DFT results

When a neutral vacant W site (next to 4 Se and 2 Te) in WMoSe$_{3}$Te [Pmm2] (24-atom simulation cell) is calculated with r2SCAN+rVV10, the average outward relaxation of the first-neighbor shell around the defect is 0.010 angstrom and the largest displacement magnitude among host-lattice atoms is 0.254 angstrom.
When a neutral vacant Ag site (next to 6 Ag, 1 Al and 7 Mg) in Mg$_{3}$Ag$_{4}$Al [R$\bar{3}$m] (32-atom simulation cell) is calculated with r²SCAN (remark: doubtful: the result may have an error that comes from the set-up or the analysis), the average outward relaxation of the first-neighbor shell around the defect is -0.027 angstrom.
When a neutral vacant Ga site (site 1 of 2) in Zn$_{2}$Ga$_{3}$Al$_{6}$ [R$\bar{3}$m] (44-atom simulation cell) is calculated with r²SCAN, the average outward relaxation of the first-neighbor shell around the defect is -0.050 angstrom and the largest displacement magnitude among host-lattice atoms is 0.124 angstrom.
We ran r²SCAN on a neutral vacant P site (6-fold site) in CaRu$_{6}$P$_{4}$ [P$\bar{6}$m2] (33-atom simulation cell) and found that its average outward relaxation of the first-neighbor shell around the defect is 0.007 angstrom and its largest displacement magnitude among host-lattice atoms is 0.056 angstrom.
When neutral antisite Te on the S sublattice (site 2 of 2) in Mo$_{4}$S$_{2}$Se$_{3}$Te$_{3}$ [P1] (24-atom simulation cell) is calculated with r2SCAN+rVV10, the average outward relaxation of the first-neighbor shell around the defect is 0.079 angstrom and the largest displacement magnitude among host-lattice atoms is 0.121 angstrom.
When a neutral vacant Sc site (8-fold site) in Sc$_{4}$Ag$_{2}$CuAl [R$\bar{3}$m] (32-atom simulation cell) is calculated with r²SCAN, the average outward relaxation of the first-neighbor shell around the defect is -0.113 angstrom and the largest displacement magnitude among host-lattice atoms is 0.363 angstrom.
We ran r²SCAN on a neutral vacant As site (site 3 of 3) in Ga$_{6}$AlAs$_{5}$Sb$_{2}$ [I$\bar{4}$m2] (28-atom simulation cell) and found that its average outward relaxation of the first-neighbor shell around the defect is -0.146 angstrom and its largest displacement magnitude among host-lattice atoms is 0.989 angstrom.
When a neutral vacant Mo site (14-fold site) in Ti$_{2}$TaMo$_{6}$ [C2/m] (27-atom simulation cell) is calculated with r²SCAN, the average outward relaxation of the first-neighbor shell around the defect is -0.021 angstrom and the largest displacement magnitude among host-lattice atoms is 0.114 angstrom.
We ran r²SCAN on a neutral vacant S site (site 3 of 4) in MgCd$_{5}$S$_{6}$ [R3] (24-atom simulation cell) and found that its average outward relaxation of the first-neighbor shell around the defect is -0.403 angstrom and its largest displacement magnitude among host-lattice atoms is 0.610 angstrom.
When a neutral vacant Mg site in MgSc$_{2}$Sn [P4/mmm] (32-atom simulation cell) is calculated with r²SCAN, the average outward relaxation of the first-neighbor shell around the defect is -0.043 angstrom and the largest displacement magnitude among host-lattice atoms is 0.089 angstrom.
When a neutral vacant Pd site in Zr$_{4}$RuPd [P4/mmm] (24-atom simulation cell) is calculated with r²SCAN, the average outward relaxation of the first-neighbor shell around the defect is -0.037 angstrom and the largest displacement magnitude among host-lattice atoms is 0.044 angstrom.
We ran r²SCAN on neutral antisite Ba on the Ca sublattice in ordered Ba$_{0.5}$Sr$_{0.25}$Ca$_{0.25}$ [F$\bar{4}$3m] (32-atom simulation cell) and found that its average outward relaxation of the first-neighbor shell around the defect is 0.069 angstrom and its largest displacement magnitude among host-lattice atoms is 0.074 angstrom.
When a neutral vacant W site (site 2 of 2) in Ta$_{2}$W$_{3}$C$_{5}$ [P$\bar{6}$m2] (40-atom simulation cell) is calculated with r²SCAN, the average outward relaxation of the first-neighbor shell around the defect is 0.109 angstrom and the largest displacement magnitude among host-lattice atoms is 0.117 angstrom.
We ran r²SCAN on a neutral vacant Br site (site 2 of 3) in Li$_{2}$TlMnBr$_{6}$ [P$\bar{1}$] (30-atom simulation cell) and found that its average outward relaxation of the first-neighbor shell around the defect is 0.286 angstrom and its largest displacement magnitude among host-lattice atoms is 0.394 angstrom.
When a neutral Zn vacancy (9-fold site) in SrMg6Zn4 [P-6m2] (33-atom cell) is calculated with r²SCAN, the average outward relaxation of the first-neighbor shell around the defect is -0.026 angstrom and the largest displacement magnitude among host-lattice atoms is 0.247 angstrom.
When a neutral Ga-on-C antisite in Hf3GaC2 [P63/mmc] (36-atom cell) is calculated with r²SCAN, the average outward relaxation of the first-neighbor shell around the defect is 0.208 angstrom and the largest displacement magnitude among host-lattice atoms is 0.283 angstrom.
We ran r²SCAN on a neutral vacant Rh site (next to 1 Co and 6 La) in La$_{6}$Rh$_{2}$CoPt [R3] (30-atom simulation cell) and found that its average outward relaxation of the first-neighbor shell around the defect is 0.056 angstrom and its largest displacement magnitude among host-lattice atoms is 0.106 angstrom.
When a neutral vacant Ca site in CaAuZn$_{3}$ [C2/c] (30-atom simulation cell) is calculated with r²SCAN, the average outward relaxation of the first-neighbor shell around the defect is -0.330 angstrom and the largest displacement magnitude among host-lattice atoms is 1.573 angstrom.
We ran r²SCAN on a neutral vacant Re site in Rb$_{2}$ReCl$_{6}$ [Fm$\bar{3}$m] (36-atom simulation cell) (remark: not the ground state) and found that its average outward relaxation of the first-neighbor shell around the defect is 0.369 angstrom and its largest displacement magnitude among host-lattice atoms is 0.369 angstrom.
We ran r²SCAN on a neutral vacant La site in La$_{2}$IrNi$_{4}$Sb$_{3}$ [P$\bar{4}$m2] (30-atom simulation cell) and found that its average outward relaxation of the first-neighbor shell around the defect is -0.017 angstrom and its largest displacement magnitude among host-lattice atoms is 0.206 angstrom.
When neutral antisite Pd on the Hf sublattice in HfPdNiAl [P6$_{3}$mc] (32-atom simulation cell) is calculated with r²SCAN, the average outward relaxation of the first-neighbor shell around the defect is -0.027 angstrom and the largest displacement magnitude among host-lattice atoms is 0.133 angstrom.
When neutral antisite In on the Al sublattice in ordered In$_{0.75}$Al$_{0.25}$As [P3m1] (32-atom simulation cell) is calculated with r²SCAN, the average outward relaxation of the first-neighbor shell around the defect is 0.124 angstrom and the largest displacement magnitude among host-lattice atoms is 0.144 angstrom.
We ran r²SCAN on neutral antisite vanadium on the Fe sublattice in VFePt$_{2}$ [P4/mmm] (32-atom simulation cell) (remark: doubtful) and found that its average outward relaxation of the first-neighbor shell around the defect is 0.016 angstrom and its largest displacement magnitude among host-lattice atoms is 0.026 angstrom.
We ran r²SCAN on a neutral vacant La site in MgLaSn [P31m] (27-atom simulation cell) and found that its average outward relaxation of the first-neighbor shell around the defect is -0.016 angstrom and its largest displacement magnitude among host-lattice atoms is 0.092 angstrom.